Computed values

Crystal	Space group	Theory	Result
triclinic C13H17NO2Se	P-1	r2SCAN+rVV10	hole effective mass at 14° from the b axis 6.1 m₀; hole mass m_h at 15 degrees from [101] 12 m₀; hole mass m_h at 4 degrees from [10−1] 44 m₀
rhombohedral Ca3Cd(CO3)4	R32	r2SCAN	hole effective mass in the ab plane 11 m₀; m_h* (∥ c) 27 m₀
Ca10VO4(PO4)5F2	Pm	r2SCAN	m_h* (∥ b) 11 m₀; hole effective mass at 9° from the normal to the bc plane 30 m₀
tetragonal barium molybdate(VI)	I41/amd	r2SCAN	hole effective mass in the ab plane 3.7 m₀; m_h* (∥ c) 4.8 m₀